{"formula": "YAl3O6", "sg": "C2/m, #12", "case": "(001) plane strained biaxially by -2.4%", "xc": "PET-OMAD-S (machine-learned potential)", "energy difference ΔE with respect to the unstrained lattice [meV atom⁻¹]": 14.29, "direction-averaged in-plane stress σip (positive for tension) [GPa]": -8.572}